Simulation summary

| formula | symmetry | case | expt. | functional | remark | result |
|---|---|---|---|---|---|---|
| hexagonal H4NF | - | neutral vacancy on the hydrogen sublattice (site 1 of 2), 36-atom cell, from the pure elements | - | DFT (PBE) | - | ΔE_f 3.17 eV |
| Sn2RbKO3 | No. 166 | neutral vacancy on the tin sublattice, 28-atom cell | - | DFT (PBE) | - | mean outward NN displacement Δr around the defect 0.299 angstrom; displacement d_max of the most displaced host atom 0.566 angstrom |
| β-silicon nitride(0001) | - | 7.3 Å film | Si3N4 (amorphous): electron affinity 2.1 eV | optB88-vdW | - | E_vac − E_CBM 4.13 eV |
| rock-salt nickel oxide | - | - | - | DFT (PBEsol) | not the ground state | spin polarization P close to the Fermi level -12.38 % |
| SiGe | No. 51 | - | Si0.5Ge0.5 (alloy, amorphous): optical gap 1.43 eV (film, hydrogenated a-Si,Ge:H, about 50 at.% Ge, magnetron sputtered, Tauc plot) | DFT-LDA | - | computed largest E_g near the Fermi energy 0.271 eV; computed HOMO-LUMO energy gap ΔE_HL 0.271 eV |
| B1 niobium carbide(110) | - | 7.9 Å film | NbC (Fm-3m): mean surface energy 2.35 J/m² | PET-OMAD-S (machine-learned potential) | - | surface formation energy 3.22 J/m2 |
| ZnSe | - | (110) film, about 12 Å thick | - | PBE+D3(BJ) | - | E_vac − E_CBM 3.86 eV |
| SnSi4C3Ge2 | No. 8 | - | - | DFT (PBE) | - | lattice parameter along the a axis 13.00 angstrom; lattice constant b 3.197 angstrom; length of lattice vector c 9.284 angstrom |
| TaNbMoP3 | Amm2 | - | - | DFT (PBEsol) | - | E_f -0.95 eV atom⁻¹ |
| Al6Pt6W | No. 8 | - | - | DFT (PBEsol) | - | lattice parameter along the a axis 10.38 angstrom; lattice constant b 7.699 angstrom; length of lattice vector c 6.365 angstrom |
| beta-gallium oxide(100) | No. 12 | 11.9 Å film | - | PW91 | - | VBM depth below vacuum 7.10 eV |
| NiHf6Sb2 | No. 157 | neutral vacancy on the hafnium sublattice (14-fold site), 27-atom cell, from the pure elements | - | PET-OMat-S (machine-learned potential) | - | ΔE_f 2.48 eV |